compound	space group	theory	room-temperature resistivity [μΩ-cm]
Be1 Ni2 Si1	Fm-3m, cubic	DFT-PBEsol	8.0
As1 Be2 Sc3 Si2	R-3m, rhombohedral	DFT-r2SCAN	18.3
NbBeB	P-6m2	DFT-r2SCAN	15.5
La2Al2I	P63/mmc	DFT-r2SCAN	33.0
As1 Na1 Ru1	P4/nmm, tetragonal	DFT-PBEsol	23.5
Cs1 Cu2 S2	I4/mmm, tetragonal	DFT-r2SCAN	51.0
Th3Ti2N6	I4/mmm	DFT-PBEsol	78.5
Li5 Tl2	R-3m, rhombohedral	DFT-PBEsol	18.4
Hf1 O1 Sc2	P6_3/mmc, hexagonal	DFT-r2SCAN	71.5
LiMgCuBe3	R3m	DFT-PBEsol	8.4
Ca2 Cd1 In1	Fm-3m, cubic	DFT-r2SCAN	19.5
Ac1 B6	Pm-3m, cubic	DFT-r2SCAN	5.2
Sc1 Sn1 Zn1	P6_3/mmc, hexagonal	DFT-r2SCAN	25.6
C3 Mg2 O3 Ti4	P-3m1, trigonal	DFT-r2SCAN	30.0
Cu2 Li2 Pd3	P-3m1, trigonal	DFT-r2SCAN	4.2
Ni2 Sc1 Si2	I4/mmm, tetragonal	DFT-PBEsol	15.3
Li15 Sb2 Sn1	P-3m1, trigonal	DFT-r2SCAN	31.0
YPt	Cmcm	DFT-PBEsol	14.8
Li6 Po1 Tl1	R-3m, rhombohedral	DFT-PBEsol	52.2
Au1 Pd3 Se1 Tl2	I4/mmm, tetragonal	DFT-r2SCAN	82.8
Li1 Mg1 Pt2	Fm-3m, cubic	DFT-r2SCAN	3.4
Cs1 Na2	Imma, orthorhombic	DFT-r2SCAN	38.4
H3 Na1 Pd1	Pm-3m, cubic	DFT-PBEsol	2.4
Al2 Ca1 Zn2	I4/mmm, tetragonal	DFT-r2SCAN	8.6